Task: estimate the DFT (PBEsol) result for In substituting for Sn in SnSi7 [P21/m] (1 in 8).
Answer: density of states within about 0.4 eV of the Fermi energy 0.140 states/eV per atom

Task: estimate the DFT (r2SCAN) result for neutral antisite Pd on the Mg sublattice (Pd_Mg) in hexagonal Mg2Sc3Pd3 [P6_3/mcm] (simulation box of 32 atoms).
Answer: density of states within about 0.4 eV of the Fermi energy 0.717 states/eV per atom

Q: What does r2SCAN+rVV10 give for FeAuZn [P4/nmm]?
A: The density of states within about 0.4 eV of the Fermi energy is 0.460 states/eV per atom, the spin polarisation of the electronic states near the Fermi level is -41.28 % and the highest spin magnetic moment among all atomic sites is 2.808 μ_B.

Q: What does hybrid DFT (HSE06) give for a substitutional Ga impurity at the Ge site (Ga_Ge) (site 2 of 4) in rhombohedral Sn3Ge4 [R-3m] (on 1 of 24 sublattice sites)?
A: The density of states within about 0.4 eV of the Fermi energy is 0.109 states/eV per atom.

Q: What does hybrid DFT (HSE06) give for a substitutional Nb impurity at the Ti site (Nb_Ti) in cubic Ti2Ir6B [Fm-3m] (on 1 of 8 sublattice sites)?
A: The density of states within about 0.4 eV of the Fermi energy is 0.301 states/eV per atom.

Task: estimate the DFT (LDA) result for a substitutional B impurity at the O site (B_O) (site 2 of 2) in cubic Ba2Ir3O9 [I23] (on 1 of 18 sublattice sites).
Answer: density of states within about 0.4 eV of the Fermi energy 0.553 states/eV per atom

Task: estimate the hybrid DFT (HSE06) result for Ga substituting for In in V4InAlC2 [P-6m2] (1 in 4).
Answer: density of states within about 0.4 eV of the Fermi energy 0.423 states/eV per atom

Q: What does rev-vdW-DF2 give for Ba substituting for Sr in Sr2Ag4ZnSn3 [C222] (1 in 6)?
A: The density of states within about 0.4 eV of the Fermi energy is 0.443 states/eV per atom.

Q: What does HISS give for a neutral Al monovacancy (V_Al) (site 1 of 4) in tetragonal TiAg2Al9 [P4/mmm] (simulation box of 48 atoms)?
A: The density of states within about 0.4 eV of the Fermi energy is 0.307 states/eV per atom.

Task: estimate the r2SCAN+rVV10 result for orthorhombic HfCrSi [Pnma].
Answer: density of states within about 0.4 eV of the Fermi energy 0.566 states/eV per atom

Q: What does hybrid DFT (HSE06) give for a neutral Ta vacancy (8-fold site) in Ta4Mo3 [I4/mmm] (35-atom cell)?
A: The density of states within about 0.4 eV of the Fermi energy is 0.752 states/eV per atom.

Task: estimate the DFT (r2SCAN) result for tetragonal MgLaCoAl2 [P4/mmm] (remark: doubtful: the average over energy may be far from the value at the Fermi level itself, and can even change the other way).
Answer: density of states within about 0.4 eV of the Fermi energy 0.380 states/eV per atom

Task: estimate the r2SCAN+SOC result for monoclinic Ta4V4Ga3Ge [P2/m].
Answer: density of states within about 0.4 eV of the Fermi energy 0.666 states/eV per atom and alloy formation enthalpy from the Imma parent compounds TaVGa and TaVGe -11.41 meV per atom

Q: What does r2SCAN-L give for orthorhombic Ni6TiSi2Ge2 [Amm2]?
A: The density of states within about 0.4 eV of the Fermi energy is 0.572 states/eV per atom.

Task: estimate the hybrid DFT (HSE06) result for a substitutional Ca impurity at the Y site (Ca_Y) (next to 1 Sc, 8 Y and 4 Zn) in tetragonal Y2ScZn [P4mm] (on 1 of 16 sublattice sites).
Answer: density of states within about 0.4 eV of the Fermi energy 0.925 states/eV per atom

Task: estimate the WC result for a substitutional Pb impurity at the Si site (Pb_Si) in B2 iron monosilicide (on 1 of 16 sublattice sites) (remark: doubtful: the average over energy may be far from the value at the Fermi level itself, and can even change the other way).
Answer: density of states within about 0.4 eV of the Fermi energy 0.550 states/eV per atom